First-principles data

CoPd3Ni4 [I4/mmm], (100) surface, 7.4 Å film by EAM (force field) → surface formation energy 1.69 J/m^2
FeCo4Ni7 [P-1, #2], (001) facet, film thickness 18.0 Å by r2SCAN → surface formation energy 2.27 J/m^2
In2HfO5 [Cmcm, #63], (001) facet, film thickness 10.7 Å by HISS+SOC (remark: doubtful: it includes the strain energy of another functional's geometry) → surface formation energy 1.18 J/m^2
Pd5Sn [Cmmm], (100) surface, 8.0 Å film by r²SCAN+SOC (remark: doubtful: it includes the strain energy of another functional's geometry) → surface formation energy 1.48 J/m^2
Bi2InS4Cl [C2/m], (010) surface, 5.8 Å film by PBEsol → surface formation energy 0.63 J/m^2
MgZr2N [R3m], (11-20) surface, 9.8 Å film by PET-MAD-S 1.6 (machine-learned potential) → surface formation energy 1.68 J/m^2
CaNbRh2 [P4/mmm, #123], (110) facet, film thickness 8.9 Å by rVV10 → surface formation energy 1.46 J/m^2
Rb2NaAs [P63/mmc, #194], (10-10) facet, film thickness 9.3 Å by MACE-MPA-0 (machine-learned potential) → surface formation energy 0.27 J/m^2
Mg2CdS3 [Fdd2, #43], (010) facet, film thickness 6.0 Å by PBEsol → surface formation energy 0.57 J/m^2
V2Mo3Cr4 [P-3m1], (10-10) surface, 7.3 Å film by r2SCAN → surface formation energy 3.42 J/m^2
Pt5Ag4 [I4/mmm, #139], (100) facet, film thickness 8.5 Å by PBEsol → surface formation energy 1.95 J/m^2
ordered MgSn0.5Si0.5As2 [I-4, #82], (100) facet, film thickness 6.0 Å by HSE06 → surface formation energy 0.63 J/m^2